When Tc on Ga's site in wurtzite GaN (P63mc) (charge +1, spin 1/2, about Cs symmetry, nucleus: Ga with 4 N at 1.92 to 2.01 Å, 3.12 Å from the atom with the most spin) is calculated with PBEsol on HSE06 geometries, the quadrupole coupling eQVzz/h of ⁶⁹Ga is 22.7 MHz and the net spin on the atom (in its Voronoi cell) is 0.014 electrons. When La on Hf's site next to interstitial H in monoclinic HfO2 (P21/c) (charge -2, C1 symmetry, local vibrational mode: the 2nd highest of 3) is calculated with r2SCAN meta-GGA, the share of the mode's kinetic energy (on the defect's H) is 0.96. We ran DFT (PBEsol) on a (110)-oriented BaTiO3/BaZrO3 perovskite superlattice (3 and 1 cation planes in turn, stress-free, space group Pmm2, pseudocubic axes a ≤ b, single domain at 0 K and fixed strain) (remark: the same calculation in r2SCAN+rVV10 missed its lab check; the cell is polar, so this may be a frozen ferroelectric's response) and found that its lowest principal static permittivity is 25.5, its middle principal static permittivity is 161 and its highest principal static permittivity is 229. When zinc at a Σ13 (510)[001] symmetrical tilt grain boundary in body-centered cubic molybdenum (1.32 solute atoms per nm²) is calculated with RPBE (remark: the same calculation in r2SCAN missed its lab check), the segregation energy from its most stable site in bulk Mo (negative if bound) (most stable site) is -0.52 eV. When the gas-phase reaction Rh(C2H5C5H4)(CO)2 + HCOOH → Rh(HCOO)(CO)2 + C2H5C5H5 (EtCpH: 1-ethylcyclopentadiene) is calculated with PW6B95-D3(BJ)//ωB97X-D3(BJ) (remark: the same calculation in ωB97M-V missed its lab check on transition metals' reaction enthalpies), the reaction enthalpy at 298 K is 71.2 kJ/mol. We ran LAK on r²SCAN geometries on an O atom (bonded to 4 Zn; 2.83 Å from the defect) at an O vacancy holding one H (charge -1; as H on metal; the missing O was bonded to 4 Zn; nearest metals Zn at 1.7 Å, Zn at 1.7 Å, Zn at 1.9 Å, Zn at 2.3 Å and Zn at 3.2 Å) in a-In-Zn-O (cation ratio In:Zn = 1:2) (remark: such values missed their lab check; a learned potential made the glass; it may ionize in a larger cell; metals trap two of the electrons, and in HSE06 such forms are almost never as stable as charge +1) and found that its quadrupole coupling C_Q of ¹⁷O is 4.39 MHz. We ran r2SCAN meta-GGA on a Zn atom (bonded to 4 O; to 3 O without the defect; 2.59 Å from the defect) at interstitial H (charge +1; as a hydroxyl; nearest metals Ga at 2.4 Å, Ga at 2.4 Å, Zn at 2.5 Å, Zn at 2.6 Å and Zn at 2.9 Å) in amorphous Ga-Zn oxide (Ga:Zn = 1:1) (remark: such values missed their lab check; a learned potential made the glass) and found that its quadrupole coupling C_Q of ⁶⁷Zn is 23.4 MHz and its field-gradient asymmetry η is 0.53. We ran RPBE on r²SCAN geometries on In migration by the vacancy mechanism in MoN (Pnma) (on Mo's site, paired with a vacancy of Mo, axes b < c < a) (remark: the same calculation in r2SCAN missed its lab check; the perfect host can distort, which makes this less sure; a structure wasn't relaxed in its final electronic state) and found that its activation energy of diffusion at a fixed vacancy concentration is 2.24 eV. When S in-diffusion at Si-terminated IrSi(011) (axes b < a < c, 1.3 S atoms/nm², from its most stable site on the surface to that up to 2.15 Å deep) is calculated with RPBE on rescaled rev-vdW-DF2 geometries (remark: not checked against measurements; a whole plane shifted sideways, so it may depend on the slab's size; a lower route may have been missed; the saddle leads to a state with a displaced host atom), the overall barrier (without zero-point energy) is 4.28 eV. When O vacancy with 2 added F atoms near the amorphous HfO2/amorphous Al2O3 interface (0.1 Å into the amorphous Al2O3 from interface 1) is calculated with HSE06 hybrid DFT (remark: one site in one model; shallow levels aren't counted; includes a wider rearrangement of the stack; its depth differs with its charge), the stable charge with the Fermi level at the VBM of amorphous HfO2 is 2 e and the stable charge with the Fermi level at the CBM of amorphous HfO2 is 0.00 e. We ran r²SCAN with half a core hole on an O atom (neighbours Ga at 1.89 Å (which has 5 O), Ga at 1.92 Å (5 O), In at 2.17 Å (5 O)) in amorphous mixed oxide of indium, gallium and zinc in the atomic proportions 2:1:2 (defect-free, quenched sample 6, 1 eV broadening, energy scale calibrated to ZnO's measured peak) (remark: not checked against measurements; a learned potential made the glass) and found that its peak cross-section of the O K-edge absorption (1st of 4 peaks) is 1.03 Mb, its peak cross-section of the O K-edge absorption (2nd of 4 peaks) is 0.89 Mb, its peak cross-section of the O K-edge absorption (3rd of 4 peaks) is 0.87 Mb and its peak cross-section of the O K-edge absorption (4th of 4 peaks) is 0.51 Mb. When diffusion of the pair of substitutional Si and a vacancy on Ti sites along the Σ5 (001) twist grain boundary in rock-salt TiN is calculated with RPBE (remark: not checked against measurements), the migration barrier (along [310]) is 2.14 eV, the migration barrier (along [-130]) is 2.14 eV, the migration barrier in the easiest direction minus the bulk's is -1.18 eV and the migration barrier in the easiest direction minus the bulk's, plus the segregation energy is -3.18 eV. We ran LAK on r²SCAN geometries on a Ga atom (bonded to 4 O; 2.95 Å from the defect) (the lower in coupling of 2 such) at an O vacancy (charge +2; the missing O was bonded to 1 In and 2 Ga; nearest metals Ga at 1.7 Å, In at 2.3 Å, Ga at 2.9 Å, Ga at 3.0 Å and In at 3.5 Å) in amorphous mixed oxide of indium, gallium and zinc in the atomic proportions 3:2:1 (remark: such values missed their lab check; a learned potential made the glass; the sign means little, as η is near 1) and found that its quadrupole coupling C_Q of ⁷¹Ga is -13.0 MHz. We ran r2SCAN meta-GGA on Pca2_1 HfO2:(Y,Ti) with 12.5% Y and 6.25% Ti on the cation sublattice and 3.12% charge-compensating V_O on the O sublattice (stress-free, one quasi-random Hf26Y4Ti2O62 cell, uniform polarization reversal with the polar and spacer layers swapping roles) (remark: not checked against measurements; the polar phase is strongly distorted) and found that its switching barrier is 55.3 meV per formula unit, its energy of the reversed state relative to the start, with the dopants left in place is 47.1 meV per formula unit and its spontaneous polarization (half the charge switched along c) is 37.8 μC/cm². When (001)-oriented polar orthorhombic Hf0.5Zr0.5O2 (space group Pca2_1) between short-circuited titanium-terminated TiN(111) electrodes (8 cation planes thick, ordered alloy, rock-salt TiN strained to fit the film, abrupt single-domain model, polarization counted from cubic fluorite, with Al in place of the metal of the electrode's first plane at its top interface) is calculated with RPBE on r²SCAN+rVV10 geometries (remark: not checked against measurements; electrons in the film probably pin an interface's barrier; such voltages were far off in lab checks, mostly with the wrong sign), the built-in voltage (top electron barrier minus bottom, at zero displacement field) is -0.14 V. We ran HSE06 ΔSCF on an O atom (bonded to 3 Zr at 2.07 to 2.38 Å and 1 Hf at 2.15 Å; 2.4 Å from the defect's centre; 2.7 Å into the amorphous Hf0.5Zr0.5O2 from the SiO2/Hf0.5Zr0.5O2 interface nearest the channel's lower face) at an O vacancy (charge 0; 0.9 Å into the amorphous Hf0.5Zr0.5O2 from the SiO2/Hf0.5Zr0.5O2 interface nearest the channel's lower face) in a stack of Hf0.5Zr0.5O2/SiO2 gate stack on Si(001) (remark: atoms' shifts narrowly missed their lab check; one small model of the interface) and found that its core-level O 1s binding-energy shift (relative to the same atom without the defect) is 0.17 eV. We ran BEEF-vdW on rev-vdW-DF2 geometries on an ordered monolayer of the phosphonic acid C6H7O3P (R-PO(OH)2 → RPO3H* + ½ H2, R = phenyl) on bare CoSi2(111), ending in a Si-Co-Si trilayer (4.1 molecules per nm², 2 per cell) (remark: this kind of calculation missed its lab check; such changes were mostly too negative; a proton has passed between the heads, so the equation gives their average form; includes a rearrangement of the surface) and found that its change in work function on coating is -2.75 eV. We ran RPBE on rescaled rev-vdW-DF2 geometries on interstitial F beneath the mixed Si/Ti-terminated (131) surface of C54 TiSi2 (axes a < b < c, 1.4 F atoms/nm², most stable site 2.15 to 4.3 Å deep) (remark: the same calculation in rev-vdW-DF2 missed its lab check on pure metals; metastable, as a structure with a displaced host atom lies lower) and found that its absorption energy (F taken from gaseous HF minus ½ H2, negative if exothermic) is 2.32 eV and its energy relative to F on the surface is 4.15 eV. When an O atom (bonded to 2 In and 1 Ga at 1.79 to 2.17 Å) (the higher in coupling of 2 such) in a-In-Ga-O (cation ratio In:Ga = 1:2) (defect-free, quenched sample 3) is calculated with r²SCAN with semicore states (remark: such values missed their lab check; a learned potential made the glass), the quadrupole coupling C_Q of ¹⁷O is 5.57 MHz. When gas-phase CH3CH2I activation by Pt(CH2CHCH2)2 through oxidative addition to yield Pt(CH2CHCH2)2(C2H5)I is calculated with r²SCAN-D4//ωB97X-D3(BJ) (remark: the same calculation in ωB97M-V missed its lab check on activation energies; backside and radical paths weren't searched), the activation enthalpy at 298 K (from separated reactants, singlet path) is 113.6 kJ/mol. We ran LAK on r²SCAN geometries on an O atom (bonded to 1 In, 2 Ga and 1 Zn; to 1 In, 1 Ga and 1 Zn without the defect; 3.64 Å from the defect) at an O vacancy (charge 0; the missing O was bonded to 2 Ga and 2 Zn; nearest metals Zn at 1.5 Å, Ga at 1.5 Å, Zn at 2.3 Å, Ga at 2.3 Å and Ga at 3.5 Å) in amorphous mixed oxide of indium, gallium and zinc in the atomic proportions 1:3:2 (remark: such values missed their lab check; a learned potential made the glass; the sign means little, as η is near 1) and found that its quadrupole coupling C_Q of ¹⁷O is 3.04 MHz. When S_{C}–N_{i} in 4H-silicon carbide (4H polytype, charge 0, spin 1/2, on the hexagonal site of C, about C1 symmetry, nucleus: C with 4 Si at 1.86 to 1.90 Å, 1.86 Å from the atom with the most spin) is calculated with DD-PBE0 on HSE06 geometries (remark: this charge is never the stable one), the net spin on the atom (in its Voronoi cell) is 0.029 electrons. We ran HSE06 on r²SCAN geometries on a Zn atom (bonded to 4 O; 2.72 Å from the defect) at interstitial H (charge +1; as a hydroxyl; nearest metals Zn at 2.4 Å, Zn at 2.5 Å, Ga at 2.6 Å, Zn at 2.7 Å and Ga at 3.0 Å) in amorphous Ga-Zn oxide (Ga:Zn = 2:1) (remark: such values missed their lab check; a learned potential made the glass; includes a lasting rearrangement of the glass) and found that its quadrupole coupling C_Q of ⁶⁷Zn is -27.2 MHz. We ran harmonic transition-state theory on optB88-vdW//rev-vdW-DF2 on the reaction SiH3SiH* → SiH3* + SiH* on Si-terminated ZrSi2(021) (axes c < a < b) (remark: the same calculation in rev-vdW-DF2 missed its lab check on barriers; a bond is so stretched that an adsorbate may be little more than its pieces; the barrier may be far too high, as the path may not begin at the reactant's lowest pose; the path may not begin at the reactant's pose) and found that its log10 of the forward rate constant in s⁻¹ (200 °C) is 7.1, its log10 of the forward rate constant in s⁻¹ (300 °C) is 8.1 and its log10 of the forward rate constant in s⁻¹ (400 °C) is 8.9. We ran r²SCAN+rVV10 on Cd_{Ge} in Ge4Se3S (P-1, No. 2) (an ordered alloy, on the 2i site with 1 S + 2 Se neighbours at a mean 2.53 Å) (remark: this charge state isn't settled) and found that its Bader charge of the Cd atom (defect charge -2) is 0.49 e. When CH3N(CH)CH(a) → CH3NCH(a) + CH(a) on the platinum (111) surface is calculated with rev-vdW-DF2, the N-C distance in the transition state (breaking bond) is 2.13 Å, the magnitude of the transition state's imaginary frequency (rigid slab) is 446 cm-1, the net Bader charge on the adsorbate in the transition state is -0.01 e and the zero-point correction to the forward barrier is -0.13 eV. We ran r2SCAN meta-GGA on H_O (one H on an O site) in amorphous In-Ga-Mg oxide with In:Ga:Mg = 1:1:1 (charge -1, with H bonded to In at 1.76 Å, Mg at 2.12 Å, and 2.82 Å from the nearest O) (remark: a learned potential made the glass; this method's wavenumbers just missed their lab check) and found that its highest harmonic wavenumber of H is 1665 cm-1 and its Bader charge of H is -0.49 e. We ran PBEsol on HSE06 geometries on Cd on Si's site in α-quartz SiO2 (P3221) (charge -1, spin 1/2, about C1 symmetry, nucleus: O with 1 Si at 1.57 Å and 1 Cd at 2.05 Å, 2.97 Å from the atom with the most spin) (remark: the sign means little, as η is near 1) and found that its quadrupole coupling eQVzz/h of ¹⁷O is 0.60 MHz. We ran RPBE//rev-vdW-DF2 on the reaction H2* → 2 H* on Si-terminated Mo3Si(110) precovered with 8.9 Cl per nm² (1.35 nm² cell) (remark: the saddle has no imaginary mode on a rigid slab; the saddle is mainly another motion than the bond's breaking; it binds differently on the clean surface) and found that its energy of the transition state less that on the clean surface, both relative to the gas is 0.66 eV. We ran DFT (PBEsol) on perovskite SrZrO3 with 1 Ga for Zr and 1 Ta for Zr in 8 formula units (lowest arrangement found, stress-free, space group P-1, pseudocubic axes a ≤ b ≤ c) (remark: the same calculation in r2SCAN+rVV10 missed its lab check) and found that its soft-mode frequency along a is 86 cm-1, its soft-mode frequency along b is 156 cm-1, its soft-mode frequency along c is 139 cm-1, its soft-mode share of the ionic permittivity along a is 0.10, its soft-mode share of the ionic permittivity along b is 0.12 and its soft-mode share of the ionic permittivity along c is 0.18. We ran HSE06 hybrid DFT on Sb_{Mg} in Mg3CdTe4 (P-43m, No. 215) (an ordered alloy) and found that its lowest stable charge is -1 e. When S at an O vacancy near the interface of SiO2 with the polar faces of 4H-SiC (0.7 Å into the amorphous SiO2 from interface 2, the C face, (000-1), of 4H-SiC against SiO2) is calculated with HISS (remark: one site in one model; the defect moves or rebonds away from this site; not checked against measurements), the binding energy (positive if bound) relative to a free S atom (charge -2 before and after) is 2.61 eV.